| formula | system | theory | theoretical bandgap energy [eV] | experiment |
|---|---|---|---|---|
| rock-salt AgCl | -0.8% uniaxial strain along [111] | RS-DDH | 2.87 | unstrained AgCl (Fm-3m): band gap = 3.28 eV |